Calculated properties

YCuTeS in P2₁/c / r2SCAN / second-order elastic constant C11: 110 GPa / second-order elastic constant C12: 47.1 GPa / second-order elastic constant C13: 51.5 GPa / second-order elastic constant C22: 141 GPa / second-order elastic constant C23: 56.1 GPa / second-order elastic constant C33: 76.0 GPa